DFT results

HfS8Ti3 (R-3m)
functional: DFT (LDA)
remark: doubtful: it includes the strain energy of another functional's geometry
ΔEf: -1.57 eV per atom

Ga5AlN4As2 (P3m1)
functional: DFT (LDA)
remark: doubtful: it includes the strain energy of another functional's geometry
ΔEf: -0.38 eV per atom

HgSe2Sn (P4/mmm)
functional: SevenNet-l3i5 (machine-learned potential)
ΔEf: -0.26 eV per atom

SrSn3Se4 (Cmmm)
functional: hybrid DFT (HSE06)
ΔEf: -0.84 eV per atom

AsGaIn4P4 (Imm2)
functional: hybrid DFT (HSE06)
remark: doubtful: it includes the strain energy of another functional's geometry
ΔEf: -0.35 eV per atom

C4CrTi4 (I4/m)
functional: DFT-PBEsol
ΔEf: -0.74 eV per atom

BaMgOS (P63mc)
functional: hybrid DFT (HSE06)
ΔEf: -2.28 eV per atom

MoNbSi4 (C2/m)
functional: AM05
remark: doubtful: it includes the strain energy of another functional's geometry
ΔEf: -0.63 eV per atom